According to DFT (r2SCAN), ZrPd₆Ga [P4/mmm] has a rigidity modulus of 68.5 GPa, a modulus of elasticity in tension of 182 GPa, a ν of 0.33, a volumetric mass density of 10.8 g/cc, a bulk modulus of 179 GPa and a universal anisotropy index (5G_V/G_R + K_V/K_R − 6) of 0.62.

According to r2SCAN+U, Ba₅Co₅O₁₃F [Cc] has a number of 2p electrons per fluorine atom in filled states of 5.8 and a F 2p-band center vs. VBM (occupied states) of -2.99 eV.

According to DFT (r2SCAN), GeNb₂O₆ [R3] has a slope of E_g versus pressure of -46.7 meV/GPa, a calculated bandgap volume deformation potential α_V of 2.89 eV, a calculated hydrostatic deformation potential of the lowest direct gap (dE/d ln V) of 2.68 eV and a bulk modulus of 61.9 GPa.

According to DFT (r2SCAN), Ba₂Pt₄CuZn₃ [P4̄m2] has an abs. cross section per particle volume (small sphere in water, 400–700 nm) of 19 μm²/μm³ and an abs. cross section per particle volume (small sphere in water, 700–1350 nm) of 5.9 μm²/μm³.

At the r2SCAN+rVV10 level, K₂NiSb₂ [Cmcm] shows an energy separation between the two highest valence bands of 0.34 eV.

According to r2SCAN with spin–orbit coupling, ordered Cs₀.₅Rb₀.₅AgBr₂ [P4/mmm] has a VB spin splitting of 0.00 meV, a valence-band spin-splitting coefficient α of 0.00 eV Å, a magnitude of the conduction-band spin splitting of 0.00 meV and a k-linear conduction-band spin-splitting coefficient of 0.00 eV Å.

At the DFT (r2SCAN) level, Sr2Ca2Zn3 [R-3m] shows a maximum ρλ over the transport axes of 34.7 ×10⁻¹⁶ Ω m².

At the DFT (r2SCAN) level, K₂NaZnH₅ [I4/mcm] shows an average Bader charge of K of 0.78 e, an average Bader charge of Na of 0.88 e, an average Bader charge of Zn of 0.57 e and an average Bader charge of H of -0.60 e.